Computed values

* amorphous HfO2 with 6.7 OH per 100 Å² of surface, reaction HfCl4 → HfCl3* + Cl* at a full inhibitor layer of butylphosphonic acid (bound by BuPO3H2 + OH* → PC4H10O3* + H2O; 3.3 per nm²), less one molecule per cell,, 1.19 nm² periodic slab model: HSE06-D3(BJ)//r²SCAN+rVV10 (remark: not checked against measurements; one patch of a glass that a learned potential made) reaction energy from the separated reactants to the adsorbed products -2.07 eV
* gaseous Al(C2H5)2F, 10 Pa in 100 Pa of N2: unimolecular rate theory on ωB97M-V//PBE0-D3(BJ) (remark: this method missed its lab check on main-group rates) log10(total rate constant/s⁻¹) for single-step unimolecular thermal decomposition at 100 °C -8.1, log10(total rate constant/s⁻¹) for single-step unimolecular thermal decomposition at 200 °C -3.7, log10(total rate constant/s⁻¹) for single-step unimolecular thermal decomposition at 300 °C -0.8, log10(total rate constant/s⁻¹) for single-step unimolecular thermal decomposition at 400 °C 1.3, temperature at which the total single-step unimolecular decomposition rate constant reaches 0.01 s⁻¹ 255 °C
* orthorhombic Ir3Lu2Si5 in Ibam, no. 72, r2SCAN-relaxed structure, c < a < b: HSE06 + Boltzmann transport with a constant mean free path (remark: not checked against measurements) transverse orbital magnetoresistance Δρ/ρ at Bλ = 100 T nm (averaged over three axes) 4.1 %, transverse orbital magnetoresistance Δρ/ρ at Bλ = 1000 T nm (averaged over three axes) 82 %, orbital Δρ∥/ρ0 averaged over three axes at Bℓ = 100 T·nm 2.0 %, orbital Δρ∥/ρ0 averaged over three axes at Bℓ = 1000 T·nm 25 %
* hydroxylated m-ZrO2(-111) with 4.5 bridging OH/nm², band of the O-H stretch of weakly hydrogen-bonded OH bonded to two Zr (one mode per cell) at the reacting site after the step O-H* + MoO2Cl2 → O-MoO2Cl* + HCl, slab model with a cell area of 1.3 nm²: r²SCAN+rVV10 (remark: the product may have lower forms) average interatomic distance in the bonds that stretch 0.969 angstrom, bond-parallel Cartesian force constant k∥ between the two bonded atoms 46.3 eV/Å², length of the H···O hydrogen bond 2.22 angstrom
* one Cl atom replacing one O atom in amorphous Ga-Zn oxide (Ga:Zn atomic ratio 2:1), O position with first-shell Ga at 1.85, 2.03 Å and Zn at 2.12, 2.15 Å in the undefected host, EF at the CB minimum, (1/2)Cl2 and (1/2)O2 as energy references: hybrid DFT (HSE06) (remark: a learned potential made the glass; not checked against measurements; one site in one model) ΔEf (charge +1) 2.00 eV, ΔEf (charge -1) 2.77 eV
* the aqueous cleavage of the Si-N bond of Si(NH2)3-N(SiH3)2 (a cluster model of silicon nitride) by NH2O⁻, 3 further explicit waters, etchant at 1 mol/L, associative path: r²SCAN-D4/SMD//B3LYP-D4 (remark: this method missed its lab check) G_rel of the reactant complex (RC) at 25 °C, with the infinitely separated reactants set to zero 16.6 kJ/mol, first transition-state free energy referenced to the reactants at infinite separation (silicon–oxygen bond formation, 25 °C) 89.8 kJ/mol, G_rel of the intermediate (adduct, 25 °C, separated reactants as reference) 29.5 kJ/mol, Gibbs free energy of TS2 (Si–N bond cleavage) relative to the separated reactants at 25 °C 54.6 kJ/mol, Gibbs free energy change from the separated reactants to the product complex at 25 °C -1.2 kJ/mol
* cleavage of the Si-N bond in SiH2(NH2)-NHSiH3 (a model cluster for hydrogen-rich silicon nitride or polysilazane) by aqueous H3PO4, 3 extra explicit H2O, [etchant] = 1 M, associative pathway: ωB97M-V/SMD//B3LYP-D4 (remark: this method missed its lab check; probably overstates the barrier, as another protonated group would leave first; ωB97M-V's Si-N barriers are far below those from measured etch rates) ΔG‡ component at 25 °C from the electronic energy in vacuum 118.4 kJ/mol, continuum solvation component of the Gibbs free energy barrier at 25 °C -77.0 kJ/mol, vibrational zero-point term in the activation Gibbs energy at T = 25 °C -8.0 kJ/mol, thermal enthalpy contribution to the Gibbs free energy of activation at 25 °C -3.7 kJ/mol, −TΔS contribution to ΔG‡ at 25 °C 7.2 kJ/mol
* non-crystalline In–Ga–Zn oxide with [In]:[Ga]:[Zn] = 3:1:1, O atom (bonded to 1 In, 1 Ga and 2 Zn; 2.85 Å from the defect) at interstitial H (charge +1; as a hydroxyl; nearest metals Ga at 2.4 Å, Zn at 2.7 Å, Zn at 2.8 Å, Zn at 2.9 Å and Ga at 3.0 Å): DFT (r2SCAN) (remark: such values missed their lab check; a learned potential made the glass) ¹⁷O quadrupole coupling constant (C_Q) 2.87 MHz, quadrupole asymmetry parameter η 0.51
* 3-atom Ir cluster on the bare IrO2(110) surface, not reacted with the substrate: r²SCAN+rVV10 (remark: this method missed its lab check; the thin slab distorts) energy of the heaped or upright form less the flat-lying form 0.43 eV
* 4H-SiC, complex formed by a Ti-on-Si substitution and a vacant C site, at the h site of C and the k site of Si, spin moment 1 μB in charge state -1 and 0 μB in charge state -2: DD-r²SCAN mass-weighted structural difference ΔQ = (Σ mi ΔR_i²)^½ between charge states -1 and -2 1.10 amu^½ Å, largest single-atom relaxation between charge states -1 and -2 0.10 angstrom
* dissociation of adsorbed BO into adsorbed B and O on Ir(111): rev-vdW-DF2 (remark: not checked against measurements) surface reaction energy ΔE, each adsorbate in its own cell 1.05 eV
* F/Si(100)-(2×1) (two F per dimer, one on each atom), one impact of a neutral 35 eV Ar atom, incident along the normal, aimed at a point 0.1 Å from the highest Si atom, on a line that passes 0.59 Å from F 1.5 Å above the top and 0.10 Å from Si at the top, slab at 0 K, depths below the host's highest atom, negative above it: r²SCAN molecular dynamics (remark: one trajectory, not a mean) projectile–nearest-atom separation at 33.1 fs 2.15 angstrom, projectile–nearest-atom separation at 45.2 fs 2.07 angstrom, projectile–nearest-atom separation at 70.8 fs 2.47 angstrom, projectile–nearest-atom separation at 111.2 fs 2.94 angstrom, projectile–nearest-atom separation at 186.1 fs 2.96 angstrom, projectile–nearest-atom separation at 216.1 fs 3.36 angstrom
* pristine α-Al2O3(0001), surface O atom (bonded to 3 Al, and to Al of the adsorbate; 0.1 Å below the adsorbate-free surface's top heavy atom; one of 3 alike) beside intact adsorbed AlMe2Cl, surface coverage 0.73 nm⁻²: r²SCAN+rVV10 length of the shortest oxygen–aluminum bond 1.80 angstrom, O-Al bond length (max) 2.05 angstrom, surface–adsorbate O–Al bond length 1.94 angstrom
* gaseous NbOCl3 in the saturated vapor over solid NbOCl3, one-dimensional polymer, space group P-421m, primitive-cell Z = 4: r²SCAN+rVV10//rev-vdW-DF2 (remark: the same calculation in rev-vdW-DF2 missed its lab check on differences between like compounds; melting and decomposition are ignored; the crystal's vibrations may need more k-points) mole fraction at T(P_vap = 1 Torr) 1
* amorphous In-Ga oxide (In:Ga = 2:1), Ga atom (bonded to 4 O; 3.61 Å from the defect) at an O vacancy (charge 0; the missing O was bonded to 1 In and 2 Ga; nearest metals In at 1.7 Å, Ga at 1.8 Å, Ga at 2.5 Å, Ga at 3.3 Å and In at 3.4 Å): DFT (r2SCAN) (remark: not checked against measurements; a learned potential made the glass; includes a lasting rearrangement of the glass; with the core hole its sign may differ) initial-state Ga 1s binding energy relative to the average for gallium in the defect-free film 0.66 eV, initial-state Ga 1s core-level binding energy shift relative to the same atom in the defect-free structure 0.17 eV
* the aqueous cleavage of the Ga-P bond of GaCl2(H2O)-PH2 (a cluster model of GaP) by H3PO4, 3 further explicit waters, etchant at 1 mol/L, a path on which the metal first binds the new group: ωB97M-V/C-PCM//B3LYP-D4 (remark: this method missed its lab check; includes the metal's uptake of water; the metal may hold too few waters) Gibbs free energy change from the separated reactants to the product complex at 25 °C -15.4 kJ/mol
* V_O near the interface of orthorhombic Hf0.5Zr0.5O2 with its (100) face on amorphous SiO2, 0.3 Å into the orthorhombic Hf0.5Zr0.5O2 from interface 1, total charge 0, reaction: the O vacancy + H2 → 2 H on its cations: HISS (remark: one path at one site in one model; the bonds that change differ from those named; the reactants have a lower arrangement; not checked against measurements) initial-state energy on the reaction path, measured from the bare neutral site and isolated H2 0.50 eV
* non-crystalline In–Ga–Zn oxide with [In]:[Ga]:[Zn] = 5:1:3, O atom (bonded to 3 In and 1 Zn; 3.40 Å from the defect) at an O vacancy holding one H (charge -1; as H on metal; the missing O was bonded to 1 Ga and 2 Zn; nearest metals In at 1.6 Å, In at 1.8 Å, Zn at 1.9 Å, Zn at 3.5 Å and In at 3.6 Å): DFT (r2SCAN) (remark: not checked against measurements; a learned potential made the glass; it may ionize in a larger cell; metals trap two of the electrons, and in HSE06 such forms are almost never as stable as charge +1; without the cell's charged background, about 0.2 eV higher per unit of positive charge; with the core hole its sign may differ) initial-state O 1s binding energy relative to the average for oxygen in the defect-free film 0.16 eV, initial-state O 1s core-level binding energy shift relative to the same atom in the defect-free structure -0.05 eV
* cubic Au in Fm-3m, no. 225, under (111)[11-2] shear, all other stress components relaxed: RPBE (remark: not checked against measurements; so low a stress is rough, and there may be a later peak) engineering shear strain at peak shear stress 8.8 %
* antiparallel-stacked PtSe2 bilayer in the AbC AcB configuration, εxx = εyy = -4%, atomic planes listed from the bottom, A/B/C for anions and a/b/c for cations: rev-vdW-DF2 (remark: not checked against measurements; sensitive to the choice of valence shells) vertical distance between the nearest atomic planes of adjacent layers 2.966 angstrom
* (111)-oriented bixbyite In2O3 with a clean surface, reaction InCl3(N2H4)* + 3 H* (on O) → In vacancy holding 3 H + InCl3(N2H4)(g) at a top In atom (originally bonded to 5 O), in-plane supercell area: 1.78 nm2: HSE06-D3(BJ)//r²SCAN+rVV10 (remark: not checked against measurements; a state may be metastable; the last uptake includes an O atom's return to its site) desorption energy of the etching product 3.16 eV
* gaseous Mo(iPrCp)2H⁺, singlet, rearranged, cation of: hydridobis(isopropylcyclopentadienyl)molybdenum: ωB97M-V//ωB97X-D3(BJ) (remark: a ground state's spin is unsure) relative electronic energy of the triplet (singlet = 0) 0.01 eV
* bare W(110), reaction Hf(NMe2)4 → C8H23HfN4* + H* (by C-H scission; Hf(NMe2)4 = tetrakis(dimethylamido)hafnium) at a full inhibitor layer of CF3COOH (bound by CF3COOH → C2OF3* + O* + ½ H2; 3.4 per nm²), less one molecule per cell,, 1.48 nm² cell: optB88-vdW//r²SCAN+rVV10 (remark: not checked against measurements) apparent barrier (transition state vs. separated reactants) -1.41 eV, ETS(inhibited) − ETS(uninhibited), each at its best site 1.51 eV
* a 4-layer stack of H-MoTe2 in AbA CaC AcA CbC stacking, sites lettered from the bottom, anions in capitals: optB86b-vdW (remark: not checked against measurements) in-plane lattice constant held at the single-layer value 3.518 angstrom, interlayer binding energy per interface 25.29 meV Å⁻², electrostatic potential jump from the vacuum below to the vacuum above 0.0 mV, vertical 2D polarization (up is positive) 0.000 pC/m